Simulation summary

AlIn₂P₂As (space group P3m1), substitutional zinc impurity at the aluminum site (ZnAl), under +1.5% of biaxial strain in the (0001) plane (on the ordered crystal's own axes), 1 in 4 by DFT (PBE) (remark: doubtful) → M_tot per cell 0.349 μ_B, maximum local spin moment 0.026 μ_B
MgSnN2 (space group R3m), neutral Sn vacancy, 64-atom cell by DFT (LDA) → M_tot per cell 3.999 μ_B, maximum local spin moment 1.025 μ_B
Th₂N₂Se (space group I4/mmm), substitutional bromine impurity at the selenium site (BrSe), 1 in 5 by DFT (LDA) (remark: doubtful) → M_tot per cell 0.005 μ_B, maximum local spin moment 0.000 μ_B
MoWSe₃Te (space group P3m1), substitutional iodine impurity at the tellurium site (ITe) (next to 3 Mo), 1 in 6 by PBE+D3(BJ) (remark: doubtful) → M_tot per cell 0.250 μ_B, maximum local spin moment 0.058 μ_B